| formula | space group | method | remark | maximum on-site magnetic moment [μ_B] | magnetization [T] | lowest energy among non-FM spin configurations, referenced to FM [meV per magnetic atom] | measured |
|---|---|---|---|---|---|---|---|
| DyFeO3 (dysprosium orthoferrite) | Pnma | r²SCAN | 4f moments left out | 3.80 | 0.00 | -281 | saturation magnetisation = 0.0128 T (orthoferrite, weak net moment) |